Q: What does r²SCAN+rVV10 give for chromium sesquioxide [R-3c, rhombohedral] (+2% biaxial strain in the (10-10) plane)?
A: The net magnetization is 0.00 μ_B/atom.

Task: estimate the r²SCAN result for La5Re3NiO16 [P-1, triclinic].
Answer: net magnetization 0.00 μ_B/atom

Task: estimate the GGA-PBEsol result for Fe3Pt4Ni5 [Pmmm, orthorhombic] (-1.2% uniaxial strain along [001]).
Answer: net magnetization 1.13 μ_B/atom

Task: estimate the GGA-PBE result for MnGa2SnO6 [P-6m2, hexagonal].
Answer: net magnetization 0.39 μ_B/atom

Task: estimate the DFT-LDA result for MoV3O8 [C2/m, monoclinic].
Answer: net magnetization 0.00 μ_B/atom

Task: estimate the GGA-PBE result for Nb2VRh9 [P63/mmc].
Answer: net magnetization 0.00 μ_B/atom

Task: estimate the DFT-LDA result for MnNiSSe [Pmc21, orthorhombic].
Answer: net magnetization 0.76 μ_B/atom

Task: estimate the vdW-DF-cx result for MgCoF4 [Cmmm, orthorhombic].
Answer: net magnetization 0.50 μ_B/atom